{"formula": "AcBrSi", "sg": "P-3m1", "case": "wavelength: 633, thickness: 10", "xc": "PBE, for the best-conducting or the mean polarisation", "ħω_p of the lowest plasmon (most conductive polarisation or polarisation average) [eV]": 10.68}
{"formula": "InSrTl", "sg": "P6_3mc", "case": "wavelength: 275, thickness: 10", "xc": "r2SCAN, for the best-conducting or the mean polarisation", "ħω_p of the lowest plasmon (most conductive polarisation or polarisation average) [eV]": 10.14}
{"formula": "AgAuSr2", "sg": "Amm2", "case": "wavelength: 633, thickness: 10", "xc": "r2SCAN, for the best-conducting or the mean polarisation", "ħω_p of the lowest plasmon (most conductive polarisation or polarisation average) [eV]": 7.48}
{"formula": "Sn4Sb5Te3", "sg": "P-3m1", "xc": "r2SCAN+rVV10, for the best-conducting or the mean polarisation", "remark": "above a zero of ε1 at 0.46 eV that is too damped to count", "ħω_p of the lowest plasmon (most conductive polarisation or polarisation average) [eV]": 15.54}
{"formula": "C16CdCs4", "sg": "P-3m1", "case": "wavelength: 633, thickness: 10", "xc": "PBEsol, for the best-conducting or the mean polarisation", "ħω_p of the lowest plasmon (most conductive polarisation or polarisation average) [eV]": 2.10}
{"formula": "Zr4RuPt", "sg": "I422", "case": "wavelength: 633, thickness: 10", "xc": "r2SCAN, for the best-conducting or the mean polarisation", "ħω_p of the lowest plasmon (most conductive polarisation or polarisation average) [eV]": 15.90}
{"formula": "PtSr3", "sg": "Cmcm", "xc": "r2SCAN, for the best-conducting or the mean polarisation", "remark": "above a zero of ε1 at 2.97 eV that is too damped to count", "ħω_p of the lowest plasmon (most conductive polarisation or polarisation average) [eV]": 6.52}
{"formula": "SrPt2Ga", "sg": "R-3m", "case": "wavelength: 800, thickness: 10", "xc": "PBEsol, for the best-conducting or the mean polarisation", "remark": "above a zero of ε1 at 6.75 eV that is too damped to count", "ħω_p of the lowest plasmon (most conductive polarisation or polarisation average) [eV]": 10.66}
{"formula": "HfAs2", "sg": "Pnma", "xc": "r2SCAN+rVV10, for the best-conducting or the mean polarisation", "ħω_p of the lowest plasmon (most conductive polarisation or polarisation average) [eV]": 19.90}
{"formula": "NaLi3Ba2As3", "sg": "P-62m", "xc": "r2SCAN+rVV10, for the best-conducting or the mean polarisation", "ħω_p of the lowest plasmon (most conductive polarisation or polarisation average) [eV]": 1.55}
{"formula": "Mg2Pd", "sg": "Pnma", "case": "wavelength: 633, thickness: 10", "xc": "r2SCAN, for the best-conducting or the mean polarisation", "ħω_p of the lowest plasmon (most conductive polarisation or polarisation average) [eV]": 9.47}
{"formula": "Cd2In2Sr", "sg": "I4/mmm", "case": "wavelength: 300, thickness: 10", "xc": "PBEsol, for the best-conducting or the mean polarisation", "ħω_p of the lowest plasmon (most conductive polarisation or polarisation average) [eV]": 9.65}
{"formula": "LuPd2Sn", "sg": "Fm-3m", "xc": "r2SCAN, for the best-conducting or the mean polarisation", "ħω_p of the lowest plasmon (most conductive polarisation or polarisation average) [eV]": 13.11}
{"formula": "Au2Na2Sn", "sg": "R-3m", "case": "wavelength: 633, thickness: 10", "xc": "PBEsol, for the best-conducting or the mean polarisation", "ħω_p of the lowest plasmon (most conductive polarisation or polarisation average) [eV]": 9.00}
{"formula": "K3Pt2Ti", "sg": "P-3m1", "case": "wavelength: 633, thickness: 10", "xc": "PBEsol, for the best-conducting or the mean polarisation", "remark": "above a zero of ε1 at 0.87 eV that is too damped to count", "ħω_p of the lowest plasmon (most conductive polarisation or polarisation average) [eV]": 6.79}
{"formula": "OsPTi", "sg": "P-62m", "xc": "r2SCAN, for the best-conducting or the mean polarisation", "ħω_p of the lowest plasmon (most conductive polarisation or polarisation average) [eV]": 23.39}
{"formula": "BaGe3Pd", "sg": "I4mm", "xc": "r2SCAN, for the best-conducting or the mean polarisation", "ħω_p of the lowest plasmon (most conductive polarisation or polarisation average) [eV]": 12.72}
{"formula": "CaNbO3", "sg": "Pnma", "case": "wavelength: 633, thickness: 10", "xc": "r2SCAN, for the best-conducting or the mean polarisation", "ħω_p of the lowest plasmon (most conductive polarisation or polarisation average) [eV]": 2.12}
{"formula": "SbTeTh", "sg": "P4/nmm", "xc": "r2SCAN+D4, for the best-conducting or the mean polarisation", "ħω_p of the lowest plasmon (most conductive polarisation or polarisation average) [eV]": 16.05}
{"formula": "Cd5SrZn2", "sg": "Immm", "xc": "r2SCAN, for the best-conducting or the mean polarisation", "ħω_p of the lowest plasmon (most conductive polarisation or polarisation average) [eV]": 9.34}
{"formula": "CaPd2Sn", "sg": "Fm-3m", "case": "wavelength: 633, thickness: 10", "xc": "PBE, for the best-conducting or the mean polarisation", "ħω_p of the lowest plasmon (most conductive polarisation or polarisation average) [eV]": 11.64}
{"formula": "TiSnS2", "sg": "R-3m", "xc": "r2SCAN+rVV10, for the best-conducting or the mean polarisation", "ħω_p of the lowest plasmon (most conductive polarisation or polarisation average) [eV]": 7.73}
{"formula": "CaMgSn2", "sg": "P4/mmm", "case": "wavelength: 633, thickness: 10", "xc": "PBEsol, for the best-conducting or the mean polarisation", "ħω_p of the lowest plasmon (most conductive polarisation or polarisation average) [eV]": 12.65}
{"formula": "SeTeTi", "sg": "P3m1", "xc": "r2SCAN, for the best-conducting or the mean polarisation", "ħω_p of the lowest plasmon (most conductive polarisation or polarisation average) [eV]": 6.36}
{"formula": "HfSiW", "sg": "F-43m", "xc": "r2SCAN, for the best-conducting or the mean polarisation", "ħω_p of the lowest plasmon (most conductive polarisation or polarisation average) [eV]": 15.84}
{"formula": "Li2PtSi", "sg": "F-43m", "xc": "r2SCAN, for the best-conducting or the mean polarisation", "remark": "above a zero of ε1 at 3.16 eV that is too damped to count", "ħω_p of the lowest plasmon (most conductive polarisation or polarisation average) [eV]": 17.73}
{"formula": "Au2Mg2Sn", "sg": "P-3m1", "xc": "r2SCAN, for the best-conducting or the mean polarisation", "ħω_p of the lowest plasmon (most conductive polarisation or polarisation average) [eV]": 10.21}
{"formula": "CdMgPd", "sg": "Pnma", "xc": "r2SCAN, for the best-conducting or the mean polarisation", "ħω_p of the lowest plasmon (most conductive polarisation or polarisation average) [eV]": 8.73}
{"formula": "SrCdBi2", "sg": "I4/mmm", "xc": "r2SCAN, for the best-conducting or the mean polarisation", "ħω_p of the lowest plasmon (most conductive polarisation or polarisation average) [eV]": 11.73}
{"formula": "Sb2TeY", "sg": "Cmcm", "xc": "r2SCAN, for the best-conducting or the mean polarisation", "ħω_p of the lowest plasmon (most conductive polarisation or polarisation average) [eV]": 16.18}
{"formula": "Ga5NiSc", "sg": "P4/mmm", "xc": "r2SCAN+rVV10, for the best-conducting or the mean polarisation", "remark": "above a zero of ε1 at 1.62 eV that is too damped to count", "ħω_p of the lowest plasmon (most conductive polarisation or polarisation average) [eV]": 14.97}
{"formula": "HgCd2", "sg": "I4/mmm", "case": "wavelength: 886, thickness: 10", "xc": "r2SCAN, for the best-conducting or the mean polarisation", "ħω_p of the lowest plasmon (most conductive polarisation or polarisation average) [eV]": 7.38}